DFT results

* trigonal radium zirconium nitride (Ra2Zr6N9) (P-31m, trigonal): r2SCAN meta-GGA D_calc 7.10 g/cm^3, signed distance to the hull of all other phases (positive above) 32 meV per atom, E_coh 6.33 eV/atom, Fermi-level density of states 0.12 per eV per atom
* IrCu3 (I4132): r2SCAN meta-GGA D_calc 12.94 g/cm^3, signed distance to the hull of all other phases (positive above) 51 meV per atom, E_coh 4.65 eV/atom, Fermi-level density of states 0.70 per eV per atom
* monoclinic strontium bismuth scandium oxide (Sr2BiScO6) (P21/c, monoclinic): r2SCAN+rVV10 D_calc 6.36 g/cm^3, signed distance to the hull of all other phases (positive above) -61 meV per atom, E_coh 5.50 eV/atom
* rhombohedral RuPt intermetallic (R-3m, rhombohedral): r2SCAN meta-GGA D_calc 17.03 g/cm^3, signed distance to the hull of all other phases (positive above) 30 meV per atom, E_coh 6.00 eV/atom, Fermi-level density of states 1.28 per eV per atom
* tetragonal titanium cobalt germanide (TiCoGe) (P4/nmm, tetragonal): r2SCAN meta-GGA D_calc 7.08 g/cm^3, E_coh 4.96 eV/atom, Fermi-level density of states 0.364 per eV per atom
* monoclinic SbTe2 (C2/m, monoclinic): r2SCAN+D4 D_calc 6.22 g/cm^3, Fermi-level density of states 0.321 per eV per atom
* tetragonal Lu2Ta2W3Re2 intermetallic (I4/mmm, tetragonal): r2SCAN+rVV10 D_calc 16.62 g/cm^3, signed distance to the hull of all other phases (positive above) 95 meV per atom, E_coh 7.58 eV/atom, Fermi-level density of states 0.32 per eV per atom
* monoclinic GaZn7HgLiSe2S8 (P21, monoclinic): r2SCAN+rVV10 D_calc 4.64 g/cm^3, E_coh 3.25 eV/atom
* triclinic Ga7Zn18Mg8Li7O40 (P1, triclinic): r2SCAN meta-GGA D_calc 4.61 g/cm^3, signed distance to the hull of all other phases (positive above) 32 meV per atom, E_coh 4.36 eV/atom
* monoclinic nickel niobium oxide (NiNbO4) (C2/m, monoclinic): r2SCAN meta-GGA D_calc 4.96 g/cm^3, signed distance to the hull of all other phases (positive above) 61 meV per atom, E_coh 5.82 eV/atom, Fermi-level density of states 0.30 per eV per atom
* trigonal LiAsTeO6 (P321, trigonal): r2SCAN+rVV10 D_calc 5.57 g/cm^3, signed distance to the hull of all other phases (positive above) -5 meV per atom, E_coh 4.14 eV/atom
* tetragonal MnPdHg intermetallic (I4mm, tetragonal): r2SCAN meta-GGA D_calc 11.93 g/cm^3, signed distance to the hull of all other phases (positive above) 96 meV per atom, E_coh 2.86 eV/atom, Fermi-level density of states 0.32 per eV per atom
* KBaScMoO6 (P4/nmm): r2SCAN meta-GGA D_calc 5.16 g/cm^3, signed distance to the hull of all other phases (positive above) 32 meV per atom, E_coh 5.84 eV/atom
* Gd2Co2I (P63/mmc): r2SCAN meta-GGA D_calc 7.80 g/cm^3, signed distance to the hull of all other phases (positive above) -32 meV per atom, E_coh 4.33 eV/atom, Fermi-level density of states 0.90 per eV per atom
* rhombohedral sodium beryllium aluminum oxide (NaBe2AlO4) (R-3m, rhombohedral): r2SCAN meta-GGA D_calc 3.36 g/cm^3, signed distance to the hull of all other phases (positive above) 66 meV per atom, E_coh 5.78 eV/atom
* tetragonal ZnSiO3 (P4/mbm, tetragonal): r2SCAN+rVV10 D_calc 3.41 g/cm^3, signed distance to the hull of all other phases (positive above) 160 meV per atom, E_coh 5.34 eV/atom [measured: ZnSiO3 (amorphous): density 3.86 g/cm³ (glass)]
* rhombohedral ordered CaHf0.5Ti0.5O3 (R-3, rhombohedral): r2SCAN meta-GGA D_calc 5.21 g/cm^3, signed distance to the hull of all other phases (positive above) 55 meV per atom, E_coh 6.72 eV/atom
* hexagonal ordered SrGa0.5Al0.5 (P63/mmc, hexagonal): r2SCAN+rVV10 D_calc 3.22 g/cm^3, E_coh 3.04 eV/atom
* Mn3Fe3OsN7 (R3): r2SCAN meta-GGA D_calc 6.60 g/cm^3, signed distance to the hull of all other phases (positive above) 136 meV per atom, E_coh 4.85 eV/atom, Fermi-level density of states 0.47 per eV per atom
* tetragonal FeCu intermetallic (P4/nmm, tetragonal): r2SCAN meta-GGA D_calc 8.41 g/cm^3, E_coh 4.16 eV/atom, Fermi-level density of states 0.791 per eV per atom
* monoclinic sodium chromium molybdenum oxide (NaCrMo2O8) (C2/c, monoclinic): r2SCAN+U D_calc 3.77 g/cm^3, signed distance to the hull of all other phases (positive above) -2 meV per atom
* orthorhombic lithium niobium oxide (Li2NbO3) (Immm, orthorhombic): r2SCAN+rVV10 D_calc 4.73 g/cm^3, signed distance to the hull of all other phases (positive above) 81 meV per atom, E_coh 5.67 eV/atom, Fermi-level density of states 0.22 per eV per atom
* cinnabar HgTe: r2SCAN+rVV10 D_calc 8.84 g/cm^3, signed distance to the hull of all other phases (positive above) 9 meV per atom, E_coh 1.78 eV/atom [measured: HgTe (F-43m): cohesive energy 1.6 eV per atom (298 K); HgTe (zincblende, F-43m): density 8.2 g/cm³]
* K4Ti9Sb6Te6 (Pm): r2SCAN+rVV10 D_calc 5.11 g/cm^3, signed distance to the hull of all other phases (positive above) 93 meV per atom, E_coh 3.93 eV/atom, Fermi-level density of states 0.30 per eV per atom
* RaHfN2 (Cmce): r2SCAN+rVV10 D_calc 8.64 g/cm^3, signed distance to the hull of all other phases (positive above) 134 meV per atom, E_coh 5.89 eV/atom
* triclinic In5Au6GeSe12 (P1, triclinic): r2SCAN meta-GGA D_calc 6.74 g/cm^3, signed distance to the hull of all other phases (positive above) 38 meV per atom, E_coh 3.18 eV/atom
* Li3AlSb2 (Cmce): r2SCAN+rVV10 D_calc 3.60 g/cm^3, signed distance to the hull of all other phases (positive above) -23 meV per atom, E_coh 2.95 eV/atom
* monoclinic zinc rhodium titanium oxide (Zn3Rh2TiO8) (C2/m, monoclinic): r2SCAN meta-GGA D_calc 6.32 g/cm^3, signed distance to the hull of all other phases (positive above) 10 meV per atom, E_coh 4.80 eV/atom
* rhombohedral ordered RhCd0.125Zn0.875Sb (R-3m, rhombohedral): r2SCAN+rVV10 D_calc 8.88 g/cm^3, signed distance to the hull of all other phases (positive above) 72 meV per atom, E_coh 3.81 eV/atom, Fermi-level density of states 0.38 per eV per atom
* RbTa8C4Se8 (P-3m1): r2SCAN meta-GGA D_calc 8.13 g/cm^3, signed distance to the hull of all other phases (positive above) -12 meV per atom, E_coh 6.44 eV/atom, Fermi-level density of states 0.27 per eV per atom
* NiAs-type TiSb (P63/mmc), no spin: r2SCAN meta-GGA D_calc 6.40 g/cm^3, E_coh 4.18 eV/atom, Fermi-level density of states 0.83 per eV per atom
* orthorhombic V3Pd22In7 intermetallic (Fmmm, orthorhombic): r2SCAN meta-GGA D_calc 10.83 g/cm^3, E_coh 4.23 eV/atom, Fermi-level density of states 0.452 per eV per atom